Computed values

Gd8Si4O19 (P1, #1) by r²SCAN (remark: the magnetic order is undecided) => largest atomic moment 6.88 μB, magnetisation 0.20 T, lead of parallel spins over the best other order -2 meV per magnetic atom